DFT results

crystal & symmetry & theory & L* value & a* & CIELAB b* (+ yellow, − blue) & chroma (C*ab) \\
\hline
tetragonal Sc3TiRh4 & P4/mmm & DFT-r2SCAN & 71 & 7 & 6 & 9 \\
RhAuGa4 & Imma & DFT-r2SCAN & 81 & 9 & 10 & 13 \\
orthorhombic CaLaPdZn & Amm2 & DFT-r2SCAN & 79 & -2 & 7 & 7 \\
tetragonal YZnIn6 & P4/mmm & DFT-r2SCAN & 92 & -1 & 1 & 1 \\
cubic ZrNi4Cu & F-43m & DFT-r2SCAN & 83 & 3 & 10 & 10 \\
orthorhombic Y3RuIn2 & Cmmm & DFT-r2SCAN & 76 & 2 & -3 & 3 \\
YMg2Pt2 & Cmc21 & DFT-r2SCAN & 81 & 2 & 7 & 8 \\
monoclinic BaAg2Bi2O6 & C2/m & DFT-r2SCAN & 42 & 0.00 & 1 & 1 \\
tetragonal LaRhIrGa2 & P4/nmm & DFT-r2SCAN & 79 & -2 & 1 & 2 \\
TbOs2Si2 & I4/mmm & DFT-r2SCAN & 67 & 2 & 1 & 2 \\
cubic NbFe4Co & F-43m & DFT-r2SCAN & 82 & 0.00 & 8 & 8 \\
tetragonal La5Zn & P4/mmm & DFT-r2SCAN & 84 & 1 & -2 & 2 \\